crystal & system & theory & remark & ¹¹⁵In quadrupole coupling C_Q (eQV_zz/h) [MHz] & asymmetry parameter of the nuclear quadrupole interaction \\
\hline
amorphous InGaZnO4 (cooled at 270 K/ps) & In atom (bonded to 6 O; 3.04 Å from the defect) at interstitial H (charge -1; as a hydroxyl; nearest metals Ga at 2.3 Å, Ga at 2.6 Å, In at 2.9 Å, Ga at 2.9 Å and Zn at 3.0 Å) & r2SCAN & such values missed their lab check, which had only other elements; a learned potential made the glass; metals trap two of the electrons, and in HSE06 such forms are almost never as stable as charge +1; includes a lasting rearrangement of the glass & 166 & 0.52 \\